First-principles data

La4Cu3Bi8 [P-4m2] | r2SCAN+rVV10 | real part of the dielectric constant at a wavelength of 633 nm 6.2 | imaginary permittivity ε″ at 633 nm 14
CuPtNi [Imm2, no. 44] | DFT (r2SCAN) | real part of the dielectric constant at a wavelength of 633 nm -13 | imaginary permittivity ε″ at 633 nm 23
Ag2Pd5W [I4/mmm, no. 139] | DFT (r2SCAN) | real part of the dielectric constant at a wavelength of 633 nm -5.2 | imaginary permittivity ε″ at 633 nm 37
Pt4TiCa2Ge3 [P-4m2, no. 115] | DFT (r2SCAN) | real part of the dielectric constant at a wavelength of 633 nm 4.7 | imaginary permittivity ε″ at 633 nm 18
RhCu6Au [P4/mmm] | DFT (r2SCAN) | real part of the dielectric constant at a wavelength of 633 nm -11 | imaginary permittivity ε″ at 633 nm 20
AuNi2Sc2 [P4/mbm, no. 127] | DFT (r2SCAN) | real part of the dielectric constant at a wavelength of 633 nm -2.3 | imaginary permittivity ε″ at 633 nm 18
cuprous hexafluoroantimonate [P-31c, no. 163] | DFT (r2SCAN) | real part of the dielectric constant at a wavelength of 633 nm -1.6 | imaginary permittivity ε″ at 633 nm 1.8
ZnPt2Ta [P4/mmm, no. 123] | DFT (r2SCAN) | real part of the dielectric constant at a wavelength of 633 nm -2.0 | imaginary permittivity ε″ at 633 nm 22
Ru12Zr2P7 [P-6, no. 174] | DFT (r2SCAN) | real part of the dielectric constant at a wavelength of 633 nm 11 | imaginary permittivity ε″ at 633 nm 28
Zn3AuIrRhZr3 [P-6, no. 174] | DFT (r2SCAN) | real part of the dielectric constant at a wavelength of 633 nm 5.6 | imaginary permittivity ε″ at 633 nm 25
SrNbRuAs2 [I-4m2] | DFT (r2SCAN) | real part of the dielectric constant at a wavelength of 633 nm 4.6 | imaginary permittivity ε″ at 633 nm 16
Ni4Zr3Si4 [Immm, no. 71] | DFT (r2SCAN) | real part of the dielectric constant at a wavelength of 633 nm 4.1 | imaginary permittivity ε″ at 633 nm 20